Simulation summary

Formula	System	Theory	Remark	Result
an extra O atom in amorphous W2N	mean over cells, without zero-point energy	PBEsol on rescaled r²SCAN geometries	not checked against measurements; a cell of the glass isn't fully settled; a learned potential made the glass	solution energy at the most stable site (per atom, from triplet O2 gas) -3.05 eV
one oxygen atom introduced into the amorphous MoN structure	in one cell, at the most stable site, with nearby atoms Mo 2.07, Mo 2.07, Mo 2.15, Mo 2.22 Å away, without zero-point energy	RPBE on rescaled r²SCAN geometries	not checked against measurements; a learned potential made the glass	solution energy at the most stable site (per atom, from triplet O2 gas) -2.12 eV
one fluorine atom introduced into the amorphous TiSi structure	mean over cells, without zero-point energy	PBEsol on rescaled r²SCAN geometries	not checked against measurements; a site's energy may be too low, if the glass itself settled; a most stable site has a host atom moved to another place, and a lower one may have been missed; a learned potential made the glass	solution energy at the most stable site (per atom, from F2 gas) -2.98 eV
one chlorine atom introduced into the amorphous MoN structure	mean over cells, without zero-point energy	RPBE on rescaled r²SCAN geometries	not checked against measurements; a site's energy may be too low, if the glass itself settled; a most stable site has a host atom moved to another place, and a lower one may have been missed; the glass itself settled at a site, which makes this unsure; a learned potential made the glass	solution energy at the most stable site (per atom, from Cl2 gas) -0.11 eV
one hydrogen atom introduced into the amorphous WSi2 structure	in one cell, at the most stable site, with nearby atoms W 1.78, Si 1.79, Si 2.55 Å away, without zero-point energy	RPBE on rescaled r²SCAN geometries	not checked against measurements; a learned potential made the glass	solution energy at the most stable site (per atom, from H2 gas) 0.11 eV
one carbon atom introduced into the amorphous Ta4N5 structure	in one cell, at the most stable site, with nearby atoms Ta 1.98, Ta 2.03, Ta 2.24, Ta 2.28, Ta 2.33 Å away, without zero-point energy	r2SCAN meta-GGA	not checked against measurements; a learned potential made the glass	solution energy at the most stable site (per atom, from diamond) -0.21 eV